Crystal & Symmetry & System & Theory & Remark & Result \\
\hline
I1 Mg1 P1 Zn1 & - & two-dimensional (2D) nanosheet, +3% in-plane uniaxial strain perpendicular to the shortest lattice vector & MACE-MPA-0+D3(BJ) (machine-learned potential) & without LO-TO splitting & highest phonon wavenumber at q = 0 (without LO–TO splitting) 379 cm^-1 \\
Hf3 Mo3 Sn2 & R32 & +1.2% (11$\bar{2}$0) biaxial strain & SevenNet-l3i5 (machine-learned potential) & - & atomic volume 19 Å^3/atom \\
Bi1 F6 Na1 Rb2 & P4/mmm & - & GGA-PBEsol & - & formation energy from the elements -2.6 eV/atom \\
BiRuTi2O6 & R3 & - & SevenNet-l3i5 (machine-learned potential) & - & bulk modulus B 151 GPa \\
lutetium orthoaluminate & R3c & at the lattice parameters of InAlO$_{3}$ & GGA-PBE & - & CBM effective mass 0.37 m0 \\
Co4 Ni1 Si10 & Immm & - & GGA-PBEsol & - & D(E) averaged from about 0.4 eV below to about 0.4 eV above E$_{F}$ 0.291 states/eV per atom \\
Mn1 Nb1 P2 & P$\bar{3}$m1 & - & GGA-PBE & - & atomic volume 14 Å^3/atom \\
Mo1 S8 Ta1 W2 & Pmm2 & shear strain of +4.5% between the [100] and [001] directions & LDA & - & D(E) averaged from about 0.4 eV below to about 0.4 eV above E$_{F}$ 0.217 states/eV per atom \\
gallium(III) antimonide & I$\bar{4}$m2 & uniaxially strained by -2.25% along [110] & RPBE & doubtful & strain energy E$_{s}$ 3.610 meV atom⁻¹ \\
BaPbHf2O6 & P4/mmm & -3% biaxial strain in the (001) plane & SevenNet-l3i5 (machine-learned potential) & - & atomic volume 14 Å^3/atom \\
ordered Rb$_{0.5}$Na$_{0.5}$H & P4/mmm & - & PET-OMAD-S (machine-learned potential) & - & atomic volume 21 Å^3/atom \\
Br4 Ca1 Cd1 & P2/m & uniaxially strained by -3% along [001] & LDA & - & theoretical E$_{gap}$ 2.7 eV \\
ordered Ba$_{0.5}$Ca$_{0.5}$ZrO$_{3}$ & Pmm2 & - & GGA-PBEsol & - & mass per unit volume 5.282 g cm⁻³; mean nearest-neighbour (NN) spacing 2.154 Å; unit-cell parameter a 4.131 Å; unit-cell edge length b 8.242 Å; c 4.209 Å; ⟨d$_{NN}$⟩ (Ca site, 12-fold coordination) 2.893 Å \\
Mg3ZnO4 & Cmmm & - & r2SCAN+D4 & - & theoretical E$_{gap}$ 4.3 eV \\
Br1 Hg2 P1 & P3m1 & - & GGA-PBE & - & D(E) averaged from about 0.2 eV below to about 0.2 eV above E$_{F}$ 0.277 states/eV per atom; average Fermi velocity 5.954 10⁵ m/s \\
Al2 Co1 Ti1 & P3m1 & - & EAM (force field) & doubtful: it relaxed to a cell whose proportions differ from the given one's by over 8%; without LO-TO splitting & highest phonon wavenumber at q = 0 (without LO–TO splitting) 300 cm^-1 \\
Al1 Ga1 Se3 & Cm & - & SevenNet-0+D3(BJ) (machine-learned potential) & without LO-TO splitting & highest phonon wavenumber at q = 0 (without LO–TO splitting) 385 cm^-1 \\
ordered Mo$_{5}$Ge$_{1.5}$Si$_{1.5}$ & Fmm2 & uniaxially strained by -1.6% along [100] & GGA-PBE & - & unit-cell parameter a 4.862 Å; unit-cell edge length b 13.91 Å; c 13.88 Å; mass per unit volume 8.928 g cm⁻³; mean nearest-neighbour (NN) spacing 2.532 Å; minimum first-shell distance around Ge 2.570 Å \\
ordered Ge$_{0.25}$Si$_{0.75}$O$_{2}$ & P3 & under an applied pressure of 6 GPa & r2SCAN+D3(BJ) & - & atomic volume 14 Å^3/atom \\
CeB5C & P4mm & - & MACE-MPA-0 (machine-learned potential) & - & bulk modulus B 214 GPa \\
Cd1 Cr1 F5 & C2/c & - & PBE+U & - & unit-cell parameter a 9.026 Å; unit-cell edge length b 6.578 Å; c 7.667 Å; lattice parameter β (conventional cell) 115.1 deg \\
La2 O6 Sc1 Y1 & P3m1 & - & vdW-DF & doubtful: it includes the strain energy of another functional's geometry & formation energy from the elements -3.6 eV/atom \\
hcp Rh & P63/mmc & +1% uniaxial strain along [0001] & GGA-PBE & doubtful & average Fermi velocity 3.707 10⁵ m/s \\
Ti2GeO6 & C222 & - & PBEsol+U & - & atomic volume 19 Å^3/atom \\